Computed values

compound, functional, remark, result
P21/c Ag2SiS3(001) on I4/mmm Ba2SnO4(001), r²SCAN+rVV10, -, work of separation W_sep 0.61 J/m²; d_min (film–substrate) 2.12 Å; dipole-induced potential shift at the interface 1.50 eV
NbAs2 (001)/cubic La (111), r²SCAN+rVV10, -, work of separation W_sep 3.69 J/m²; d_min (film–substrate) 2.72 Å; Φ(NbAs2) − Φ(La) 1.96 eV
SrSn (010)/Fe2B (101), r²SCAN+rVV10, -, work of separation W_sep 1.43 J/m²; d_min (film–substrate) 2.51 Å; Φ(SrSn) − Φ(Fe2B) -2.14 eV
Au (111)/MgB4 (100), r²SCAN+rVV10, this method failed a lab check: work of separation, work of separation W_sep 1.63 J/m²
Pnma Cr3C(001) on I4/mmm BaO2(110), r²SCAN+rVV10, this method failed a lab check: work of separation, work of separation W_sep 5.47 J/m²
TaRu (111)/Pd7Se2 (001), r²SCAN+rVV10, -, work of separation W_sep 4.39 J/m²; d_min (film–substrate) 2.53 Å; Φ(TaRu) − Φ(Pd7Se2) -1.78 eV
P-31m CaSb2O6(11-20) on I41/amd ScVO4(110), r²SCAN+rVV10, -, work of separation W_sep 1.79 J/m²; d_min (film–substrate) 1.85 Å; dipole-induced potential shift at the interface -0.09 eV
CuAu (101) on baddeleyite-structured HfO2 (−111), r²SCAN+rVV10, this method failed a lab check: a work of adhesion's change between two substrates, work of separation W_sep 0.87 J/m²; W_adh (upper limit 2 × metal surface energy) 0.87 J/m²; contact angle (CA) 112 °